Computed values

Q: What does r2SCAN give for Bi2MgSnO6 (No. 14)?
A: The hole eff. mass (2° from ab-plane normal) is 1.3 m0, the hole effective mass along b is 1.9 m0 and the mh at 2° to [100] is 5.0 m0.